First-principles data

HfPtTe4 (P-3m1), neutral Hf-on-Te antisite (next to 3 Hf), 24-atom cell
functional: rVV10
density of states N(E) averaged over approximately E$_{F}$ ± 0.4 eV: 0.506 states/eV per atom

monoclinic GaIn$_{5}$As$_{2}$Sb$_{4}$ (Pm), germanium incorporated on the antimony sublattice (Ge$_{Sb}$) (site 4 of 4), 1 in 8
functional: r²SCAN+SOC
density of states N(E) averaged over approximately E$_{F}$ ± 0.4 eV: 0.469 states/eV per atom

Sc4PdNi3 (R-3m), Ag substituting for Pd, 1 in 4
functional: HSE03
density of states N(E) averaged over approximately E$_{F}$ ± 0.4 eV: 0.563 states/eV per atom

trigonal HfB$_{2}$ (hafnium diboride) (P$\bar{3}$m1), erbium incorporated on the hafnium sublattice (Er$_{Hf}$), 1 in 18
functional: HISS
density of states N(E) averaged over approximately E$_{F}$ ± 0.4 eV: 0.099 states/eV per atom
spin polarization P close to the Fermi level: -43.15 %
M$_{tot}$ per cell: 2.54 μ_B
highest spin magnetic moment among all atomic sites: 2.678 μ_B

rhombohedral Sc$_{8}$As$_{3}$PSe$_{4}$ (R$\bar{3}$m), chlorine incorporated on the selenium sublattice (Cl$_{Se}$) (site 1 of 2), 1 in 8
functional: rVV10
density of states N(E) averaged over approximately E$_{F}$ ± 0.4 eV: 0.452 states/eV per atom

tetragonal USiS (P4/nmm)
functional: LDA
density of states N(E) averaged over approximately E$_{F}$ ± 0.4 eV: 1.696 states/eV per atom
spin polarization P close to the Fermi level: 45.05 %
highest spin magnetic moment among all atomic sites: 1.282 μ_B

tetragonal FeWNb$_{14}$ (P4/mmm), neutral niobium monovacancy (V$_{Nb}$) (site 5 of 5), 32-atom cell
functional: HSE06
density of states N(E) averaged over approximately E$_{F}$ ± 0.4 eV: 0.873 states/eV per atom
spin polarization P close to the Fermi level: -2.02 %
M$_{tot}$ per cell: 1.661 μ_B
highest spin magnetic moment among all atomic sites: 3.077 μ_B

tetragonal Bi$_{2}$Cu$_{2}$LaS$_{2}$O$_{4}$ (I4/mmm), neutral sulfur monovacancy (V$_{S}$), 33-atom cell
functional: r²SCAN+D3(BJ)
density of states N(E) averaged over approximately E$_{F}$ ± 0.4 eV: 0.245 states/eV per atom

tetragonal Al$_{4}$Au$_{3}$MgSr$_{2}$ (P$\bar{4}$m2), neutral interstitial strontium (Sr$_{i}$), 30-atom cell
functional: HISS
density of states N(E) averaged over approximately E$_{F}$ ± 0.4 eV: 0.350 states/eV per atom

NbCo4Cu (F-43m), neutral Co-on-Cu antisite, 24-atom cell
functional: PBEsol
density of states N(E) averaged over approximately E$_{F}$ ± 0.4 eV: 1.299 states/eV per atom
spin polarization P close to the Fermi level: -49.78 %
M$_{tot}$ per cell: 13.45 μ_B
highest spin magnetic moment among all atomic sites: 1.487 μ_B

RuO2 (Pa-3)
functional: LDA
density of states N(E) averaged over approximately E$_{F}$ ± 0.4 eV: 0.547 states/eV per atom

orthorhombic NiSi (nickel monosilicide) (Pmmn), zinc incorporated on the silicon sublattice (Zn$_{Si}$), 1 in 16
functional: r²SCAN+SOC
density of states N(E) averaged over approximately E$_{F}$ ± 0.4 eV: 0.216 states/eV per atom